Calculated properties

| Formula | System | Method | Remark | Result |
|---|---|---|---|---|
| H-covered Si(001)-2×1 with unrebonded SB steps | reaction SiH3(g) + H* → SiH4(g) (abstraction by a radical) at a surface Si atom at a step's edge, 4.73 nm² cell | transition-state theory on HSE06-D3(BJ)//r²SCAN+rVV10 with a ωB97M-V cluster correction | r2SCAN+rVV10 missed its lab check on barriers; a barrierless path may exist | log10 of the rate of crossing the barrier in s⁻¹ (from the gas at 1 Torr, per free site, 400 °C) 4.4; log10 of the rate of crossing the barrier in s⁻¹ (from the gas at 1 Torr, per free site, 600 °C) 4.3; log10 of the rate of crossing the barrier in s⁻¹ (from the gas at 1 Torr, per free site, 800 °C) 4.2; log10 of the rate of crossing the barrier in s⁻¹ (from the gas at 1 Torr, per free site, 1000 °C) 4.3 |
| clean Ge(001)-2×1 | reaction SiH2Cl2(g) → SiHCl2* + H* (dissociative adsorption; SiHCl2 goes to the Ge atom and H to the Si atom) at the two atoms of one dimer (bare Ge and bare Si), 2.56 nm² cell | transition-state theory on RPBE//r²SCAN+rVV10 | r2SCAN+rVV10 missed its lab check on barriers | log10 of the rate of crossing the barrier in s⁻¹ (from the gas at 1 Torr, per free site, 300 °C) -4.9; log10 of the rate of crossing the barrier in s⁻¹ (from the gas at 1 Torr, per free site, 400 °C) -3.9; log10 of the rate of crossing the barrier in s⁻¹ (from the gas at 1 Torr, per free site, 500 °C) -3.2 |
| Ge(100)-(2×1), with one H on each dimer atom | reaction Ge-H* + AlMe3 → Ge-AlMe2* + CH4 (ligand exchange on a hydrogen-ended surface), 1.28 nm² cell | transition-state theory on rev-vdW-DF2//r²SCAN+rVV10 | not checked against measurements | log10 of the rate of crossing the barrier in s⁻¹ (from the gas at 1 Torr, per free site, 100 °C) -3.4; log10 of the rate of crossing the barrier in s⁻¹ (from the gas at 1 Torr, per free site, 200 °C) -2.6; log10 of the rate of crossing the barrier in s⁻¹ (from the gas at 1 Torr, per free site, 300 °C) -2.0; log10 of the rate of crossing the barrier in s⁻¹ (from the gas at 1 Torr, per free site, 400 °C) -1.6; log10 of the rate constant of crossing the barrier in s⁻¹ (from the adsorbed state, 100 °C) 3.1; log10 of the rate constant of crossing the barrier in s⁻¹ (from the adsorbed state, 200 °C) 5.2 |
| hydroxylated α-Al2O3(0001) surface (15.3 bridging OH nm⁻²) | reaction O-H* + SiCl4 → O-SiCl3* + HCl (first ligand exchange), 1.37 nm² simulation cell | transition-state theory on rev-vdW-DF2//r²SCAN+rVV10 | r2SCAN+rVV10 missed its lab check on barriers | log10 of the rate of crossing the barrier in s⁻¹ (from the gas at 1 Torr, per free site, 100 °C) -4.3; log10 of the rate of crossing the barrier in s⁻¹ (from the gas at 1 Torr, per free site, 200 °C) -3.1; log10 of the rate of crossing the barrier in s⁻¹ (from the gas at 1 Torr, per free site, 300 °C) -2.3; log10 of the rate of crossing the barrier in s⁻¹ (from the gas at 1 Torr, per free site, 400 °C) -1.7; log10 of the rate constant of crossing the barrier in s⁻¹ (from the adsorbed state, 100 °C) 1.9; log10 of the rate constant of crossing the barrier in s⁻¹ (from the adsorbed state, 200 °C) 4.0 |
| α-cristobalite SiO2(101) with 4.9 single silanols per nm² | etch step (*O)3Si(OH) + SF4(g) → (*O)3SiF + SF3(OH)(g) (SF4 replacing OH), 1.63 nm² cell | transition-state theory on ωB97M-V//r²SCAN+rVV10 with a CCSD(T) cluster correction | r2SCAN+rVV10 missed its lab check on barriers | log10 of the rate of crossing the barrier in s⁻¹ (from the gas at 1 Torr, per free site, 25 °C) -12.4; log10 of the rate of crossing the barrier in s⁻¹ (from the gas at 1 Torr, per free site, 250 °C) -7.0; log10 of the rate of crossing the barrier in s⁻¹ (from the gas at 1 Torr, per free site, 600 °C) -3.9; log10 of the rate constant of crossing the barrier in s⁻¹ (from the adsorbed state, 25 °C) -8.3; log10 of the rate constant of crossing the barrier in s⁻¹ (from the adsorbed state, 250 °C) -0.1; log10 of the rate constant of crossing the barrier in s⁻¹ (from the adsorbed state, 600 °C) 4.2 |
| NH2/NH-terminated β-Si3N4(0001) (6.0 NH2 nm⁻², 6.0 NH nm⁻²) | reaction N-H* + WF6 → N-WF5* + HF (first ligand exchange), 1.50 nm² simulation cell | transition-state theory on RPBE//r²SCAN+rVV10 | r2SCAN+rVV10 missed its lab check on barriers; other bonds change too | log10 of the rate of crossing the barrier in s⁻¹ (from the gas at 1 Torr, per free site, 100 °C) -15.6; log10 of the rate of crossing the barrier in s⁻¹ (from the gas at 1 Torr, per free site, 200 °C) -12.2; log10 of the rate of crossing the barrier in s⁻¹ (from the gas at 1 Torr, per free site, 300 °C) -10.0; log10 of the rate of crossing the barrier in s⁻¹ (from the gas at 1 Torr, per free site, 400 °C) -8.4 |
| clean Si(001)-2×1 | reaction PH3(g) → PH2* + H* (dissociative adsorption; PH2 goes to the Si atom and H to the Ga atom) at the two atoms of one dimer (bare Si and bare Ga), 2.36 nm² cell | transition-state theory on r²SCAN+rVV10 | this method missed its lab check on barriers | log10 of the rate of crossing the barrier in s⁻¹ (from the gas at 1 Torr, per free site, 400 °C) 2.6; log10 of the rate of crossing the barrier in s⁻¹ (from the gas at 1 Torr, per free site, 600 °C) 2.6; log10 of the rate of crossing the barrier in s⁻¹ (from the gas at 1 Torr, per free site, 800 °C) 2.7; log10 of the rate of crossing the barrier in s⁻¹ (from the gas at 1 Torr, per free site, 1000 °C) 2.8 |
| fluorinated monoclinic HfO2(-111), with 18.3 F per nm² | ligand transfer F* + SiCl4 → Cl* + SiFCl3, which hands Cl to a top Hf atom (originally bonded to 5 F and 3 O), 1.31 nm² cell | transition-state theory on ωB97M-V//r²SCAN+rVV10 | r2SCAN+rVV10 missed its lab check on barriers; the starting site has a lower form; the surface is metastable, as it has a lower form | log10 of the rate of crossing the barrier in s⁻¹ (from the gas at 1 Torr, per free site, 150 °C) -7.6; log10 of the rate of crossing the barrier in s⁻¹ (from the gas at 1 Torr, per free site, 250 °C) -6.1; log10 of the rate of crossing the barrier in s⁻¹ (from the gas at 1 Torr, per free site, 350 °C) -5.0; log10 of the rate constant of crossing the barrier in s⁻¹ (from the adsorbed state, 150 °C) -2.0; log10 of the rate constant of crossing the barrier in s⁻¹ (from the adsorbed state, 250 °C) 0.5; log10 of the rate constant of crossing the barrier in s⁻¹ (from the adsorbed state, 350 °C) 2.2 |